formula	space group	system	functional	result
HgTe6Zn5	P-4m2	substitutional Br on the Te site (BrTe) (site 2 of 3), 1 out of 12	HSE06	calculated widest DOS gap near the Fermi level E_F 1.179 eV; calculated energy of the lowest unoccupied state relative to the highest occupied state 0.000 eV
CCaO3-IIIb	-	-	HSE06	calculated electronic band gap 6.96 eV
AgCu5Zn4(110) slab	P4/mmm	8.3 Å slab	r2SCAN+rVV10	calculated electronic band gap 0.00 eV
In5AlP2As4	P3m1	C substituting for P (next to 3 Al and 1 In), 1 in 8	r2SCAN	substitution energy 3.63 eV